DFT results

Q: What does HSEsol give for RuB (ruthenium monoboride) (space group P63/mmc)?
A: The volume is 10 Å³/atom.

Task: estimate the r²SCAN result for AlPS2Se2 (space group P1).
Answer: volume 25 Å³/atom

Task: estimate the GGA-PBEsol result for ordered Sn0.5Ge0.25Si0.25 (space group P-4m2) (pressure: 2 GPa).
Answer: volume 27 Å³/atom

Q: What does LDA give for SrGeN2 (space group I-42d)?
A: The volume is 14 Å³/atom.